DFT results

OH-terminated α-cristobalite SiO2(101) with 4.9 single Si-OH groups per nm², band of the Si-O stretch of O bonded to Ge and Si (mixed with the Ge-O stretch of O bonded to Ge and Si; one mode per cell) at the reacting site after the step Ge-O-H* + HfCl4 → Ge-O-HfCl3* + HCl (earlier: GeCl4 binds at O-H and loses Cl as HCl, then H2O replaces the grafted group's Cl with OH, releasing HCl (three times)), cell area 1.6 nm² by r2SCAN+rVV10 (remark: such values missed their lab check in r2SCAN+rVV10; the product may have lower forms) → harmonic normal-mode frequency 1017 cm^-1, harmonic wavenumber ν̃ of the deuterated analogue (D instead of H) 1019 cm^-1
hydroxylated h-La2O3(0001) (10.0 OH nm⁻²), band of the bend of OH bonded to two La (the highest in wavenumber of 3 such; one mode per cell) at the reacting site before the step O-H* + HfCl4 → O-HfCl3* + HCl, cell area 1.2 nm² by rev-vdW-DF2 (remark: such values missed their lab check in r2SCAN+rVV10; one of several forms of this termination) → harmonic normal-mode frequency 746 cm^-1
clean Mo(110), band of the rock of CH3 bonded to Mo and Si (mixed with the rock of CH3 bonded to Si; the higher in wavenumber of 2 such; one mode per cell) at the reacting site before the step F* + SiMe3* → SiMe3F (earlier: SiMe3F dissociates at its bond to F), cell area 1.1 nm² by r2SCAN+rVV10 (remark: such values missed their lab check in r2SCAN+rVV10) → harmonic normal-mode frequency 845 cm^-1, harmonic wavenumber ν̃ of the deuterated analogue (D instead of H) 684 cm^-1
hydroxylated m-HfO2(-111) with 2.3 terminal and 2.3 bridging OH groups per nm², band of the O-H stretch of hydrogen-bonded OH bonded to two Hf (2 modes per cell) at the reacting site before the step O-H* + ZrCl4 → O-ZrCl3* + HCl, cell area 1.3 nm² by rev-vdW-DF2 (remark: such values missed their lab check in r2SCAN+rVV10) → intensity-weighted harmonic frequency ΣI_iω_i/ΣI_i 2947 cm^-1
clean Ru(0001), band of the skeletal bend at C bonded to O, two Ru and W (mixed with the W-C stretch of C bonded to O and W; the 2nd highest in wavenumber of 3 such; one mode per cell) at the reacting site after the step W(CO)6 → W(CO)5* + CO*, cell area 1.0 nm² by r2SCAN+rVV10 (remark: such values missed their lab check in r2SCAN+rVV10; the product may have lower forms) → harmonic normal-mode frequency 394 cm^-1
zinc blende SiGe (#216), defect pair of a P-on-Ge substitution and a Ga-on-Si substitution, an ordered alloy, charge 0, C3v symmetry, local vibrational mode: the 3rd highest of 4, mostly of atoms other than the defect's P, 2-fold degenerate, in a phonon gap by HSE06 at r2SCAN's lattice (remark: its lab check passed, but had no case like this) → harmonic vibrational frequency (64-site supercell, single k-point) 273 cm^-1
2H-tungsten diselenide, N-on-Se substitution, 2H polytype, at the measured lattice, charge -1, C3v symmetry, local vibrational mode: the highest of 3, 2-fold degenerate by r2SCAN → mode frequency (harmonic) 575 cm^-1, harmonic vibrational wavenumber (fewer displacements, as in the comparison of functionals) 577 cm^-1, harmonic frequency ω with nitrogen-15 substituted for the defect's nitrogen-14 atom 557 cm^-1
4H-silicon carbide, defect pair of a C self-interstitial and a Mg-on-Si substitution, 4H polytype, charge +1, Cs symmetry, local vibrational mode: the highest of 8, shared by the defect's Mg and C by r2SCAN → mode frequency (harmonic) 1051 cm^-1, ω_harm (¹²C → ¹³C at the defect's C) 1034 cm^-1, harmonic vibrational wavenumber after ²⁴Mg → ²⁶Mg substitution of the defect Mg atom 1047 cm^-1, harmonic LVM frequency ω with ¹³C instead of ¹²C at one neighbour 1.52 Å from the defect C atom 1042 cm^-1
clean Ir(111), band of the symmetric Pt-C stretch of CH3 bonded to Pt (one mode per cell) at the reacting site after the step Pt(MeCp)Me3 → C9H15Pt* + H* (Pt(MeCp)Me3 dissociates at a C-H bond of the ring's methyl), cell area 1.0 nm² by r2SCAN+rVV10 (remark: such values missed their lab check in r2SCAN+rVV10; the product may have lower forms) → harmonic normal-mode frequency 570 cm^-1, harmonic wavenumber ν̃ of the deuterated analogue (D instead of H) 523 cm^-1
clean Rh(111), band of the C-H stretch of CH3 bonded to N (the higher in wavenumber of 2 such; 2 modes per cell) at the reacting site after the step SiMe3(NMe2) → SiMe3* + NMe2*, cell area 1.0 nm² by rev-vdW-DF2 (remark: such values missed their lab check in r2SCAN+rVV10; the product may have lower forms) → intensity-weighted harmonic frequency ΣI_iω_i/ΣI_i 2914 cm^-1
bare MgO(100), band of the Mg-N stretch of N bonded to two C and Mg (mixed with the skeletal bend at N bonded to two C and Mg; motion of the slab's own bonds; one mode per cell) at the reacting site after the step SiMe3(NMe2) → SiMe3* + NMe2*, 1.4 nm² cell by rev-vdW-DF2 (remark: such values missed their lab check in r2SCAN+rVV10; the product may have lower forms; less sure, as it couples to atoms that were held) → harmonic normal-mode frequency 424 cm^-1
AlN(0001) slab with its topmost Al atoms present as 75% Al–OH and 25% Al–H2O, band of the O-H stretch of OH bonded to Al (one mode per cell), cell area 1.0 nm² by rev-vdW-DF2 (remark: the slab has an unscreened polarization field) → harmonic normal-mode frequency 3665 cm^-1
rhombohedral lanthanum aluminate, defect pair of H at an interstitial site and a Mg-on-Al substitution, charge 0, C1 symmetry, local vibrational mode: the 2nd highest of 4, a bend or wag of H across its bond to O by PBEsol at r2SCAN's lattice (remark: may depend on the cell's size and k-points) → mode frequency (harmonic) 1312 cm^-1
pristine Si(001)(2×1), band of the wag of GeH2 bonded to two Ge (one mode per cell) at the reacting site after the step Ge2H6(g) → Ge2H5* + H* (at the two atoms of one dimer (bare Ge and bare Ge)), cell area 2.4 nm² by PBEsol (remark: the product may have lower forms) → harmonic normal-mode frequency 545 cm^-1
Ge(100)-(2×1):H with one H bonded to each Ge of every dimer, band of the C-C stretch of CH3 bonded to C (mixed with the rock of CH3 bonded to C; the higher in wavenumber of 2 such; one mode per cell) at the reacting site after the step Ge-H* + Hf(NEtMe)4 → Ge-Hf(NEtMe)3* + HNEtMe, cell area 1.3 nm² by r2SCAN+rVV10 (remark: the product may have lower forms) → harmonic normal-mode frequency 1073 cm^-1
ZrSiO4 (I41/amd), Al on Si's site next to N on O's site, charge +3, C1 symmetry, local vibrational mode: the only one, mainly a stretch of O-N by HSE06 at r2SCAN's lattice (remark: its lab check passed, but had no case like this) → mode frequency (harmonic) 1953 cm^-1
α-quartz germanium dioxide (#152), defect pair of a Si-on-Ge substitution and an Al-on-Ge substitution, charge -1, C1 symmetry, local vibrational mode: the 3rd highest of 11 by PBEsol at r2SCAN's lattice (remark: its lab check passed, but had no case like this; may lie within the host's longitudinal optical band) → mode frequency (harmonic) 967 cm^-1
clean Co(0001), band of the skeletal bend at C bonded to two C, Co and N (mixed with the skeletal bend at CH bonded to two C and Co; the 2nd highest in wavenumber of 3 such; one mode per cell) at the reacting site after the step aniline → NHPh* + H* (aniline dissociates at a bond to H), cell area 0.8 nm² by r2SCAN+rVV10 (remark: such values missed their lab check in r2SCAN+rVV10; the product may have lower forms) → harmonic normal-mode frequency 508 cm^-1, harmonic wavenumber ν̃ of the deuterated analogue (D instead of H) 476 cm^-1
β-Si3N4(0001) functionalized with NH2 at 6.0/nm² and NH at 6.0/nm², band of the scissor of NH2 bonded to Hf and Si (3 modes per cell) at the reacting site after the step N-H* + HfBr4 → N-HfBr3* + HBr, cell area 1.5 nm² by rev-vdW-DF2 (remark: such values missed their lab check in r2SCAN+rVV10; the product may have lower forms) → intensity-weighted harmonic frequency ΣI_iω_i/ΣI_i 1504 cm^-1
zinc oxide, defect pair of a Sn-on-Zn substitution and a Si-on-Zn substitution, charge +2, Cs symmetry, local vibrational mode: the 6th highest of 6, mostly of atoms other than the defect's Si, in a phonon gap by r2SCAN (remark: its lab check passed, but had no case like this) → mode frequency (harmonic) 282 cm^-1, harmonic frequency with the defect's ²⁸Si replaced by ³⁰Si 281 cm^-1
gallium nitride, defect pair of a B-on-Ga substitution and an As-on-N substitution, charge +4, C1 symmetry, local vibrational mode: the 4th highest of 5 found about its light atoms, in a phonon gap by r2SCAN (remark: its lab check passed, but had no case like this; further local modes may be missing) → mode frequency (harmonic) 404 cm^-1, harmonic vibrational frequency with the defect's ¹¹B replaced by ¹⁰B 409 cm^-1, harmonic LVM frequency for ¹⁵N instead of ¹⁴N at one nitrogen located 1.47 Å from the defect boron 397 cm^-1
InP(110), clean surface, band of the Hf-P stretch of P bonded to Hf and three In (mixed with the symmetric Hf-Cl stretch of Cl bonded to Hf and In; motion of the slab's own bonds; one mode per cell) at the reacting site after the step HfCl4 → HfCl3* + Cl*, cell area 1.5 nm² by r2SCAN+rVV10 (remark: noisy force constants; the product may have lower forms) → harmonic normal-mode frequency 364 cm^-1
zinc blende boron nitride, defect pair of H at an interstitial site and a C-on-N substitution, charge 0, Cs symmetry, local vibrational mode: the 2nd highest of 2, a bend or wag of H across its bond to C by PBEsol at r2SCAN's lattice → mode frequency (harmonic) 1655 cm^-1
gallium arsenide, defect pair of an O-on-As substitution and an As antisite on the Ga site, charge +1, C3v symmetry, local vibrational mode: the only one, 2-fold degenerate by RPBE at r2SCAN's lattice → harmonic vibrational frequency (64-site supercell, single k-point) 406 cm^-1
2H-molybdenum disulfide (#194), defect pair of a Ti-on-Mo substitution and a C-on-S substitution, 2H polytype, at the measured lattice, charge 0, Cs symmetry, local vibrational mode: the highest of 3 by r2SCAN → mode frequency (harmonic) 666 cm^-1, ω_harm (¹²C → ¹³C at the defect's C) 643 cm^-1
clean W(110), band of the bend of CH bonded to two C and Ru (the 5th highest in wavenumber of 6 such; 2 modes per cell) at the reacting site after the step RuCp2 → Ru(C5H5)* + C5H5*, cell area 1.1 nm² by rev-vdW-DF2 (remark: such values missed their lab check in r2SCAN+rVV10; the product may have lower forms) → intensity-weighted harmonic frequency ΣI_iω_i/ΣI_i 857 cm^-1
cubic yttrium oxide, defect pair of an O self-interstitial and H at an interstitial site, charge -1, C1 symmetry, local vibrational mode: the 3rd highest of 5, a bend or wag of H across its bond to O by PBEsol at r2SCAN's lattice → mode frequency (harmonic) 828 cm^-1
gallium phosphide, defect pair of H at an interstitial site and a N-on-P substitution, charge 0, C3v symmetry, local vibrational mode: the 4th highest of 4 by r2SCAN → mode frequency (harmonic) 433 cm^-1, harmonic vibrational frequency of the deuterated defect (H → D) 423 cm^-1, harmonic frequency ω with nitrogen-15 substituted for the defect's nitrogen-14 atom 423 cm^-1
hydroxylated α-Al2O3(0001), with 15.3 bridging OH per nm², band of the O-H stretch of hydrogen-bonded OH bonded to two Al (one mode per cell) at the reacting site after the step O-H* + SiH3(NSi2H6) → O-SiH3* + disilazane, 1.4 nm² cell by PBEsol (remark: such values missed their lab check in r2SCAN+rVV10; the product may have lower forms) → harmonic normal-mode frequency 3607 cm^-1
hydroxylated anatase TiO2(001), with 4.7 terminal OH per nm², band of the torsion of OH bonded to Ti (the lower in wavenumber of 2 such; 2 modes per cell), cell area 1.3 nm² by PBEsol (remark: such values missed their lab check in r2SCAN+rVV10; the real surface's full reconstruction is left out) → intensity-weighted harmonic frequency ΣI_iω_i/ΣI_i 647 cm^-1
hydroxylated m-ZrO2(-111) with 4.5 bridging OH/nm², band of the Hf-O stretch of OH bonded to Hf and Zr (mixed with the bend of OH bonded to Hf and Zr; Hf-O stretch of O bonded to Hf and two Zr; one mode per cell) at the reacting site after the step O-H* + HfCl4 → O-HfCl3* + HCl, cell area 1.3 nm² by rev-vdW-DF2 (remark: such values missed their lab check in r2SCAN+rVV10; the product may have lower forms; less sure, as it couples to atoms that were held) → harmonic normal-mode frequency 582 cm^-1
bixbyite In2O3 (Ia-3), Si on In's site next to a vacancy of In, charge -2, C1 symmetry, local vibrational mode: the highest of 4, mainly a stretch of O-Si by HSE06 at r2SCAN's lattice (remark: its lab check passed, but had no case like this) → mode frequency (harmonic) 927 cm^-1